Computed values

HSE06 ΔSCF run on a-ZrO₂/a-SiO₂ stack, Zr atom (bonded to 1 H at 1.81 Å and 5 O at 2.06 to 2.31 Å; bonded to the added H; 1.0 Å into the amorphous ZrO2 from the interface) at interstitial H (charge -1; 0.4 Å into the amorphous SiO2 from the interface) in a stack (remark: atoms' shifts narrowly missed their lab check; one small model of the interface; includes a wider rearrangement of the stack) finished: Zr 3d chemical shift relative to the same atom in the absence of the defect = -0.59 eV
PBEsol ΔSCF on r2SCAN geometries run on hexagonal lanthanum(III) oxide, Zr_La–Al_La complex, charge -1, atom: Zr with 5 O at 2.06 to 2.38 Å and 1 Al at 3.17 Å, part of the defect (remark: such values missed their lab check, which had only other elements) finished: ΔE_B(Zr 3d) relative to Zr_La (q = +1) = -1.54 eV
r2SCAN ΔSCF on HSE06 geometries run on orthorhombic Hf0.5Zr0.5O2(100) on amorphous SiO2, Zr atom (bonded to 6 O at 1.98 to 2.41 Å; 7.3 Å from the defect's centre; 1.5 Å into the orthorhombic Hf0.5Zr0.5O2 from the interface) at an O vacancy with added H (charge +3; 1.4 Å into the amorphous SiO2 from the interface) in a stack (remark: atoms' shifts narrowly missed their lab check; one small model of the interface; the alloy is an ordered stand-in; includes a wider rearrangement of the stack; atoms move off their sites; the passivant doesn't stay bonded at the defect) finished: Zr 3d BE shift with respect to the mean line of pristine o-Hf₀.₅Zr₀.₅O₂ = 0.88 eV
HSE06 ΔSCF run on Hf₀.₅Zr₀.₅O₂/SiO₂ on a (001)-oriented silicon substrate, Zr atom (bonded to 6 O at 1.96 to 2.17 Å; 2.6 Å from the defect's centre; 0.2 Å into the amorphous SiO2 from the SiO2/Hf0.5Zr0.5O2 interface nearest the channel's lower face) at an O vacancy (charge 0; 0.8 Å into the amorphous SiO2 from the SiO2/Hf0.5Zr0.5O2 interface nearest the channel's lower face) in a stack (remark: atoms' shifts narrowly missed their lab check; one small model of the interface; atoms move off their sites; without the defect, a final state kept from drawing electrons into an empty level; a final state kept from drawing electrons into an empty level) finished: Zr 3d chemical shift relative to the same atom in the absence of the defect = -0.01 eV
PBEsol ΔSCF on r2SCAN geometries run on monoclinic ZrO₂(010) slab contacted on both sides by TiN(001), with a surplus of 5.5 O atoms nm⁻², Zr atom (bonded to 8 O at 2.10 to 2.53 Å; bonded to the added O; 2.9 Å into the monoclinic ZrO2(010) from the electrode's outer plane) at interstitial O (2.5 Å into the monoclinic ZrO2(010) from the electrode's outer plane) in a stack (remark: atoms' shifts narrowly missed their lab check; one small model of the interface; includes a wider rearrangement of the stack; atoms move off their sites; a final state screened by an electron from the metal, up to 1 eV under the poorly screened one; the shift's zero is unsure by a few tenths of an eV) finished: ΔBE(Zr 3d) vs. the defect-free m-ZrO₂(010) mean at 3–5.5 Å from the metal = 0.19 eV, initial-state binding-energy shift ΔE_init of Zr 3d w.r.t. the site average in pristine m-ZrO₂(010) at a distance of 3 to 5.5 Å from the metal = 0.38 eV, final-state part of the Zr 3d CLS vs. the mean line in pristine m-ZrO₂(010) at 3–5.5 Å from the metal = -0.19 eV
HSE06 ΔSCF on r2SCAN geometries run on monoclinic hafnium dioxide (space group P2₁/c), Zr_Hf–Lu_Hf complex, charge -1, atom: Zr with 7 O at 2.00 to 2.28 Å, part of the defect (remark: such values missed their lab check, which had only other elements) finished: ΔE_B(Zr 3d) relative to Zr_Hf (q = 0) = -0.32 eV
r2SCAN ΔSCF run on HfZrO4 (space group Pc), La on Zr's site next to interstitial H, polar orthorhombic phase, Hf and Zr in alternate (001) planes, charge -2, atom: Zr with 7 O at 2.10 to 2.34 Å and 1 H at 2.12 Å, 2.1 Å from the defect (remark: such values missed their lab check, which had only other elements) finished: Zr 3d binding energy shift with respect to the pristine bulk = -0.39 eV, Zr 3d initial-state CLS vs. defect-free bulk = -0.23 eV, screening contribution to the Zr 3d binding-energy shift with respect to the pristine crystal = -0.16 eV
r2SCAN ΔSCF on HSE06 geometries run on a-ZrO₂/a-Al₂O₃ stack, Zr atom (bonded to 6 O at 1.94 to 2.49 Å; 2.6 Å from the defect's centre; 0.5 Å into the amorphous ZrO2 from the interface) at an O vacancy (charge +2; 2.0 Å into the amorphous Al2O3 from the interface) in a stack (remark: atoms' shifts narrowly missed their lab check; one small model of the interface; includes a wider rearrangement of the stack) finished: Zr 3d chemical shift relative to the same atom in the absence of the defect = 0.41 eV
HSE06 ΔSCF on r2SCAN geometries run on monoclinic ZrO2 (space group P21/c), La on Zr's site next to interstitial H, charge 0, atom: Zr with 7 O at 2.12 to 2.20 Å and 1 H at 2.32 Å, 2.3 Å from the defect (remark: such values missed their lab check, which had only other elements) finished: Zr 3d binding energy shift with respect to the pristine bulk = 0.20 eV
HSE06 ΔSCF on r2SCAN geometries run on cubic scandium(III) oxide, Zr_Sc, charge -1, on the Sc site with 6 O at 2.08 to 2.16 Å, atom: Zr with 6 O at 2.07 to 2.35 Å, part of the defect (remark: such values missed their lab check, which had only other elements) finished: ΔE_B(Zr 3d) relative to Zr_Sc (q = +1) = -2.23 eV